DFT (PBEsol) predicts that the point defect N_O (3-fold site) in PbCs2O3 (space group #63) (dopant: N, 8.33%) (remark: doubtful) has a largest on-site spin moment of 0.596 μ_B.